## monoclinic HfO2 (P21/c), Tc on Hf's site, charge +1, spin 1, about C1 symmetry, nucleus: Tc with 7 O at 1.93 to 2.15 Å, part of the defect and with the most spin
PBEsol on HSE06 geometries results
remark: not checked against measurements
e²qQ/h of ⁹⁹Tc: -25.9 MHz

## monoclinic ZrO2 (P21/c), Tc on Zr's site, charge +1, spin 1, about C1 symmetry, nucleus: Tc with 7 O at 1.92 to 2.17 Å, part of the defect and with the most spin
HSE results
remark: not checked against measurements
e²qQ/h of ⁹⁹Tc: -28.0 MHz
EFG asymmetry parameter η: 0.55